Calculated properties

When Cr2F7K (space group #65) is calculated with HSE06 hybrid DFT (remark: not the ground state), the calculated band gap is 3.18 eV.
When AsBe2N3 (space group #36) (lattice parameters set to Be2PN3 values) is calculated with DD-RSH-CAM, the calculated band gap is 6.28 eV.
When C2Sn2TiZr3 (space group #156) is calculated with HISS+SOC, the calculated band gap is 0.00 eV.
When AsLu8P3Sb4 (space group #139) (lattice parameters set to Sc8AsP3Sb4 values) is calculated with vdW-DF-C09, the calculated band gap is 0.00 eV.
We ran HSE06+D3(BJ) on YHCl2 (space group P63/mmc) (+0.5% uniaxial strain along [1-100]) and found that its calculated band gap is 5.32 eV.
When YLuO3 (space group Pnma) (+3% biaxial strain in the (100) plane, other dimensions held) is calculated with PBE0, the calculated band gap is 6.34 eV.
We ran HSE06 hybrid DFT on Hf6NO (space group #147) (biaxially strained by +2% in the (0001) plane) and found that its calculated band gap is 0.00 eV.
We ran r²SCANh on Pt2S4Se2Sn (space group #156) (biaxially strained by -0.75% in the (0001) plane) and found that its calculated band gap is 1.47 eV.
When RbKSrCr2O8 (space group R3m) is calculated with DD-PBE0, the calculated band gap is 6.10 eV.
We ran DFT-LDA on C8H7Cl4N2O2 (space group #11) and found that its calculated band gap is 0.00 eV.
We ran HSE06 hybrid DFT on F2I4Na2Pb (space group #139) and found that its calculated band gap is 1.09 eV.
We ran HSE06+D3 on AgAuCl4 (space group C2/m) (+1.5% uniaxial strain along [001]) and found that its calculated band gap is 1.93 eV.
As measured, unstrained CdGeP2 (chalcopyrite, I-42d) has a band gap of 1.8 eV (298 K). We ran DD-r²SCANH on chalcopyrite cadmium germanium diphosphide (biaxially strained by +2.4% in the (110) plane) and found that its calculated band gap is 1.39 eV.
When Ge6HfNi6 (space group #191) (biaxially strained by -0.75% in the (0001) plane) is calculated with HSE06 hybrid DFT, the calculated band gap is 0.00 eV.
When ordered Sn0.25Ge0.75O2 (space group #12) (under uniaxial strain of -1% in the [100] direction) is calculated with GW (G₀W₀@PBE), the calculated band gap is 3.22 eV.
We ran vdW-DF-C09 on Al3Ni5 (space group #65) and found that its calculated band gap is 0.00 eV.
When Sr2CdSb2 (space group Cmc21) (on the lattice of Ba2CdSb2) is calculated with HSE12s, the calculated band gap is 0.96 eV.
When perfluoronaphthalene (C10F8) (+2.4% strain along [010], no Poisson relaxation) is calculated with HSE06+D3(BJ), the calculated band gap is 4.09 eV.
When Co2GeMn4Si (space group #115) is calculated with HLE17, the calculated band gap is 0.00 eV.
When PbGeP2 (space group I-42d) is calculated with HSE06 hybrid DFT, the calculated band gap is 0.29 eV.
We ran BEEF-vdW on CuAg3Mo2Te8 (space group F222) (+2% biaxial strain in the (010) plane) and found that its calculated band gap is 0.15 eV.
When ordered PbS0.5Te0.5 (space group #122) is calculated with GGA-PBEsol, the calculated band gap is 0.44 eV.
We ran HSEsol on C6Si3Ta2Ti (space group #156) (biaxially strained by +1% in the (11-20) plane) and found that its calculated band gap is 0.00 eV.
We ran HSE06 hybrid DFT on Cr2Br7Cl (space group Cm) (on the lattice of Mo2Br7Cl) and found that its calculated band gap is 1.25 eV.